Simulation summary

crystal & space group & case & functional & remark & surface energy per unit area [J m-2] \\
\hline
monoclinic GaIn2As3 (010) surface & Cc & 19.0 Å film & r2SCAN & doubtful: it includes the strain energy of another functional's geometry & 0.62 \\